DFT results

Task: estimate the r²SCAN result for an O atom (bonded to 2 In and 2 Zn; 3.77 Å from the defect) at an O vacancy holding one H (charge +1; as H on metal; the missing O was bonded to 2 In, 1 Ga and 1 Zn; nearest metals Zn at 2.1 Å, Ga at 2.2 Å, In at 2.6 Å, In at 2.7 Å and Ga at 3.3 Å) in underdense amorphous InGaZnO4 of density 4.75 g/cm³ (remark: not checked against measurements; a learned potential made the glass; without the cell's charged background, about 0.2 eV higher per unit of positive charge; with the core hole its sign may differ).
Answer: initial-state ΔBE(O 1s) vs. the O mean in the defect-free film 0.21 eV and initial-state O 1s core-level binding energy shift relative to the same atom in the defect-free structure 0.41 eV

Q: What does RPBE-D3//r2SCAN+rVV10 give for Cl2 on Si-CH3-terminated α-cristobalite SiO2(101) (4.9 Si-CH3 per nm²) (coverage 0.61 per nm², reacted: split into CH3Cl (with CH3 from the surface, unbound) and Cl (on Si), 1 Cl-Cl bond opened) (remark: not checked against measurements; other products may be lower)?
A: The energy of reactive adsorption from the gas phase, negative for exothermic adsorption is -2.29 eV.